First-principles data

orthorhombic NbRhSrKO6 (Fddd) was studied in DFT (PBEsol), where its volume equals 12.3 Å³ per atom. Within r2SCAN+rVV10, orthorhombic TaIrRuSe6 (Pmn21) is found to have a volume of 21.4 Å³ per atom. Within DFT (PBEsol), cubic Mn2TaTi (Fm-3m) is found to have a volume of 13.3 Å³ per atom. Within r2SCAN+rVV10, triclinic SnCuOF7 (P-1) is found to have a volume of 12.8 Å³ per atom. Ba3NbO6 (P1) was studied in r2SCAN meta-GGA, where its density equals 5.70 g/cm³, its energy above competing phases equals 93 meV/atom and its cohesive energy equals 5.82 eV/atom. SrC2-II was studied in r2SCANh, where its net moment equals 0.00 μB per atom. Within r2SCAN+rVV10, monoclinic SiTeO5 (P21) is found to have a calculated band gap of 2.09 eV. the hexagonal GaZnMn6Nb6Si4(0001) surface (P-62m) was studied in r2SCAN meta-GGA, where its surface energy equals 2.32 J/m². monoclinic InPtSi2 (P21/m) was studied in r2SCAN meta-GGA, where its volume equals 18.9 Å³ per atom. Within r2SCAN meta-GGA, Sc3ZrN (P21/m) (remark: the magnetic order is undecided) is found to have a largest atomic moment of 0.24 μB, a magnetisation of 0.00 T, a size of the spin polarisation at Fermi level of 0.00 % and a lead of parallel spins over the best other order of -3 meV per magnetic atom. orthorhombic TiCrPt2O6 (Cmmm) was studied in r2SCAN+U, where its energy of formation equals -1.69 eV per atom. Within r2SCAN meta-GGA, orthorhombic NaSiON (Pna21) is found to have an energy of formation of -1.84 eV per atom. Within r2SCAN meta-GGA, orthorhombic MoV2Sr3Ge3 (Pmmn) is found to have a density of 5.05 g/cm³, an energy above competing phases of 173 meV/atom and a cohesive energy of 3.92 eV/atom. Within r2SCAN meta-GGA, Y2MgO4 (Pnma) is found to have a calculated least direct gap of 4.68 eV. Within r2SCAN meta-GGA, CaAl2TaS6 (P21) is found to have a calculated band gap of 0.10 eV. Within r2SCAN, under hydrostatic pressure, Bi3RhZrIr3O14 (R-3m) is found to have a bulk modulus under hydrostatic pressure of 213 GPa. Within r2SCAN meta-GGA, WTcSi (Pnma) is found to have a density of 12.05 g/cm³, a cohesive energy of 6.43 eV/atom and a states at Fermi level of 0.744 per eV per atom. Within r2SCAN+rVV10, Pb4OSe3 (Pm-3m) is found to have an energy of formation of -0.55 eV per atom. Within r2SCAN+rVV10, tetragonal Mn2Bi2O3S2 (I-4m2) is found to have a largest atomic moment of 3.80 μB, a magnetisation of 0.00 T and a lead of parallel spins over the best other order of -224 meV per magnetic atom. monoclinic WMnCu2Te5 (C2) was studied in r2SCAN+rVV10, where its density equals 7.14 g/cm³, its cohesive energy equals 3.78 eV/atom and its states at Fermi level equals 0.31 per eV per atom. Ti3O5 (Cm) was studied in r2SCAN+U, where its bulk modulus equals 180 GPa. monoclinic VNb2Se8S (P21/m) was studied in r2SCAN+rVV10, where its density equals 5.91 g/cm³, its energy above competing phases equals 32 meV/atom, its cohesive energy equals 4.35 eV/atom and its states at Fermi level equals 0.25 per eV per atom. Within r2SCAN+rVV10, InAlNbSe5 (P1) is found to have a density of 5.21 g/cm³, an energy above competing phases of 56 meV/atom and a cohesive energy of 4.19 eV/atom. Within r2SCAN+rVV10, Bi2CrSbS6 (Pmn21) is found to have a volume of 23.6 Å³ per atom. Within r2SCAN meta-GGA, Mn2Ga (I4/mmm) is found to have a density of 6.85 g/cm³, an energy above competing phases of 51 meV/atom, a cohesive energy of 3.24 eV/atom and a states at Fermi level of 0.82 per eV per atom. The (010) surface of Fe2Ru2CuGa7 (C2) was studied in r2SCAN meta-GGA, where its surface energy equals 1.23 J/m². Within an optimally tuned hybrid (PBE-based, with a spin-orbit correction), tetragonal MgTe (P42/mmc) is found to have a calculated excess of the least direct gap over the band gap, by the optimally tuned hybrid of 0.38 eV. Within r2SCAN+rVV10, rhombohedral PdCo4 (R-3m) is found to have a volume of 11.6 Å³ per atom. Within r2SCAN meta-GGA, orthorhombic RuLa3Ge2 (Pnma) is found to have a volume of 26.6 Å³ per atom. Within r2SCAN meta-GGA, monoclinic Ru3Ca2O8 (C2/m) is found to have a largest atomic moment of 1.18 μB, a magnetisation of 0.00 T and a lead of parallel spins over the best other order of -54 meV per magnetic atom. The (01-11) surface of KNaTi2Te4 (P-3m1) was studied in r2SCAN meta-GGA (remark: may be polar), where its surface energy equals 0.29 J/m². BiPtTiO6 (Pna21) was studied in r2SCAN+rVV10, where its largest atomic moment equals 0.14 μB, its magnetisation equals 0.07 T, its size of the spin polarisation at Fermi level equals 20 % and its lead of parallel spins over the best other order equals 4 meV per magnetic atom.